Computed values

compound; space group; case; method; result; measured
Ge7CF32; I-43m; -; optB86b-vdW; "theoretical density 2.95 g cm⁻³; decomposition energy ΔE_d (compound minus competing phases) 5 meV atom⁻¹"; -
Cs2SrTe2 (cesium strontium telluride); P2_1/c; spin-unpolarized; r2SCAN; "theoretical density 3.79 g cm⁻³; cohesive energy (E_coh) 3.04 eV atom⁻¹"; -
Pt13B2 (platinum boride); P-1; -; LDA; "theoretical density 19.34 g cm⁻³; decomposition energy ΔE_d (compound minus competing phases) 68 meV atom⁻¹; DOS at E_F 0.58 per eV per atom"; -
Sc4P3Te; R-3m; -; r2SCAN+rVV10; "theoretical density 4.13 g cm⁻³; decomposition energy ΔE_d (compound minus competing phases) 17 meV atom⁻¹; cohesive energy (E_coh) 5.42 eV atom⁻¹; DOS at E_F 0.18 per eV per atom"; -
ZrTa2C3 (zirconium tantalum carbide); P-3m1; -; r2SCAN; "theoretical density 11.59 g cm⁻³; decomposition energy ΔE_d (compound minus competing phases) -1 meV atom⁻¹; cohesive energy (E_coh) 8.24 eV atom⁻¹; DOS at E_F 0.26 per eV per atom"; -
MgHf4N5 (magnesium hafnium nitride); C2/m; -; r2SCAN; "theoretical density 11.81 g cm⁻³; decomposition energy ΔE_d (compound minus competing phases) 33 meV atom⁻¹; cohesive energy (E_coh) 6.92 eV atom⁻¹; DOS at E_F 0.22 per eV per atom"; -
URhGa5; P4/mmm; -; r2SCAN; "theoretical density 9.05 g cm⁻³; decomposition energy ΔE_d (compound minus competing phases) -35 meV atom⁻¹; cohesive energy (E_coh) 4.13 eV atom⁻¹; DOS at E_F 0.38 per eV per atom"; -
intermetallic LiY3Ga2; P-3m1; -; r2SCAN; "theoretical density 4.92 g cm⁻³; decomposition energy ΔE_d (compound minus competing phases) 55 meV atom⁻¹; cohesive energy (E_coh) 3.76 eV atom⁻¹; DOS at E_F 0.57 per eV per atom"; -
Ni8GaAs2 (nickel gallium arsenide); Immm; -; r2SCAN+rVV10; "theoretical density 9.03 g cm⁻³; decomposition energy ΔE_d (compound minus competing phases) 33 meV atom⁻¹; cohesive energy (E_coh) 4.63 eV atom⁻¹; DOS at E_F 0.48 per eV per atom"; -
CrBr3; C2/m; -; r2SCAN+rVV10; "theoretical density 4.55 g cm⁻³; decomposition energy ΔE_d (compound minus competing phases) -249 meV atom⁻¹; cohesive energy (E_coh) 3.12 eV atom⁻¹"; CrBr3 (R-3): density = 4.68 g/cm³, cohesive energy = 2.94 eV per atom (heats of formation)
intermetallic Nb2Ga5; P4/mbm; -; r2SCAN; "theoretical density 7.45 g cm⁻³; decomposition energy ΔE_d (compound minus competing phases) 51 meV atom⁻¹; cohesive energy (E_coh) 4.18 eV atom⁻¹; DOS at E_F 0.36 per eV per atom"; -
Co8AlB15O32; P1; -; r2SCAN+U; "theoretical density 4.32 g cm⁻³; decomposition energy ΔE_d (compound minus competing phases) 72 meV atom⁻¹"; -
Zr5Al2C3 (zirconium aluminum carbide); R-3m; -; r2SCAN; "theoretical density 5.48 g cm⁻³; decomposition energy ΔE_d (compound minus competing phases) 30 meV atom⁻¹; cohesive energy (E_coh) 6.66 eV atom⁻¹; DOS at E_F 0.26 per eV per atom"; -
KZnAs (potassium zinc arsenide); P6_3/mmc; -; r2SCAN; "theoretical density 3.79 g cm⁻³; decomposition energy ΔE_d (compound minus competing phases) -104 meV atom⁻¹; cohesive energy (E_coh) 2.33 eV atom⁻¹"; -
intermetallic Zr5W; P-6m2; -; r2SCAN+rVV10; "theoretical density 8.02 g cm⁻³; decomposition energy ΔE_d (compound minus competing phases) 272 meV atom⁻¹; cohesive energy (E_coh) 6.14 eV atom⁻¹; DOS at E_F 0.73 per eV per atom"; -
Hf6Nb30C36O; P-4m2; no spin; r2SCAN; "theoretical density 8.58 g cm⁻³; cohesive energy (E_coh) 7.64 eV atom⁻¹; DOS at E_F 0.304 per eV per atom"; -
Ni4Be3Ge (nickel beryllium germanide); P4/mmm; -; r2SCAN+rVV10; "theoretical density 7.28 g cm⁻³; decomposition energy ΔE_d (compound minus competing phases) 49 meV atom⁻¹; cohesive energy (E_coh) 4.78 eV atom⁻¹; DOS at E_F 0.36 per eV per atom"; -
K3AuTe (potassium gold telluride); Pnma; -; r2SCAN; "theoretical density 3.74 g cm⁻³; decomposition energy ΔE_d (compound minus competing phases) 61 meV atom⁻¹; cohesive energy (E_coh) 2.46 eV atom⁻¹"; -
Ruddlesden-Popper Sr2HfO4; I4/mmm; spin-unpolarized; r2SCAN+rVV10; "theoretical density 6.57 g cm⁻³; cohesive energy (E_coh) 6.63 eV atom⁻¹"; -
Tm3As2S; Immm; -; r2SCAN; "theoretical density 8.59 g cm⁻³; decomposition energy ΔE_d (compound minus competing phases) -5 meV atom⁻¹; DOS at E_F 0.23 per eV per atom"; -
UFeGa; P-62m; -; r2SCAN; "theoretical density 11.70 g cm⁻³; decomposition energy ΔE_d (compound minus competing phases) 132 meV atom⁻¹; cohesive energy (E_coh) 4.46 eV atom⁻¹; DOS at E_F 1.17 per eV per atom"; -
Ag2Ga2TeS3; C2; -; r2SCAN; "theoretical density 5.10 g cm⁻³; decomposition energy ΔE_d (compound minus competing phases) 25 meV atom⁻¹; cohesive energy (E_coh) 3.34 eV atom⁻¹"; -
CsCl-type ScRh; -; -; r2SCAN+rVV10; "theoretical density 7.50 g cm⁻³; decomposition energy ΔE_d (compound minus competing phases) -137 meV atom⁻¹; cohesive energy (E_coh) 6.08 eV atom⁻¹; DOS at E_F 0.27 per eV per atom"; -
intermetallic Sr2AuBi; Fm-3m; -; r2SCAN+rVV10; "theoretical density 7.78 g cm⁻³; decomposition energy ΔE_d (compound minus competing phases) 37 meV atom⁻¹; cohesive energy (E_coh) 3.51 eV atom⁻¹"; -
Mn2Ni5Si; Pbam; -; r2SCAN; "theoretical density 7.93 g cm⁻³; decomposition energy ΔE_d (compound minus competing phases) 24 meV atom⁻¹; cohesive energy (E_coh) 4.65 eV atom⁻¹; DOS at E_F 0.33 per eV per atom"; -
Mn6FeSnN2; Fm-3m; -; r2SCAN; "theoretical density 7.03 g cm⁻³; decomposition energy ΔE_d (compound minus competing phases) 58 meV atom⁻¹; cohesive energy (E_coh) 3.95 eV atom⁻¹; DOS at E_F 0.41 per eV per atom"; -
Ba6CeO8 (barium cerium oxide); Fm-3m; -; r2SCAN; "theoretical density 5.58 g cm⁻³; decomposition energy ΔE_d (compound minus competing phases) 21 meV atom⁻¹; cohesive energy (E_coh) 5.56 eV atom⁻¹"; -
CeNi2As2 (cerium nickel arsenide); I4/mmm; -; r2SCAN; "theoretical density 8.09 g cm⁻³; decomposition energy ΔE_d (compound minus competing phases) 38 meV atom⁻¹; cohesive energy (E_coh) 4.67 eV atom⁻¹; DOS at E_F 0.39 per eV per atom"; -
AgCuCdSnTe4; I-4; -; r2SCAN+rVV10; "theoretical density 6.03 g cm⁻³; decomposition energy ΔE_d (compound minus competing phases) 18 meV atom⁻¹; cohesive energy (E_coh) 3.00 eV atom⁻¹"; -
AgBi3; Imm2; -; r2SCAN+rVV10; "theoretical density 10.61 g cm⁻³; decomposition energy ΔE_d (compound minus competing phases) 164 meV atom⁻¹; cohesive energy (E_coh) 2.54 eV atom⁻¹; DOS at E_F 0.43 per eV per atom"; -
intermetallic HfW15Ru48; Fmm2; -; r2SCAN; "theoretical density 14.32 g cm⁻³; decomposition energy ΔE_d (compound minus competing phases) 21 meV atom⁻¹; cohesive energy (E_coh) 6.75 eV atom⁻¹; DOS at E_F 1.07 per eV per atom"; -
HfZrS6; Pm; -; optB86b-vdW; "theoretical density 4.67 g cm⁻³; decomposition energy ΔE_d (compound minus competing phases) 0 meV atom⁻¹"; -